Task: estimate the TASK result for an O vacancy with added N near the interface of amorphous Al2O3 on bixbyite In2O3(001) (4.7 Å into the bixbyite In2O3 from interface 1) (remark: one site in one model; a metastable level in HSE06; the same calculation in HSE06 missed its lab check).
Answer: E(+3/+2) − E_V in bixbyite In₂O₃ 0.81 eV